When EuRh2Si in P63/mmc is calculated with PBE+U, the maximum local spin moment is 6.710 μ_B.

We ran DFT (PBE) on LaYV2O8 in I-4m2 and found that its conduction-band effective mass is 1.16 m0.

We ran DFT (PBE) on Zn2GaAl3O8 in Cm, #8 (remark: doubtful) and found that its harmonic mean of the directional hole effective masses is 1.853 m0.

When Pd6GeSi2 in P-6, #174 (uniaxially strained by +2% along [0001], zero transverse strain) is calculated with DFT (r2SCAN) (remark: doubtful: the k-mesh, or the interpolation on it, may be too coarse), the DOS within ~0.2 eV of EF is 0.211 states/eV per atom.

We ran DFT (PBEsol) on AuInSe2 in P3m1, #156 and found that its DOS within ~0.2 eV of EF is 0.187 states/eV per atom and its mean Fermi velocity ⟨vF⟩ is 3.723 10⁵ m/s.

We ran MACE-MPA-0 (machine-learned potential) on WC-type niobium nitride in P-6m2, #187 (lattice parameters set to WN values) (remark: without LO-TO splitting) and found that its maximum zone-center phonon frequency (no LO-TO splitting) is 676 1/cm.

When Ni3SeO6 in R3, #146 (-0.5% (10-10) biaxial strain) is calculated with DFT (PBEsol) (remark: not the ground state), the V/N is 9.5 A^3/atom.

When GaB2N2Sb in Cm, #8 (under 2 GPa) is calculated with LDA+SOC, the DOS within ~0.2 eV of EF is 0.304 states/eV per atom.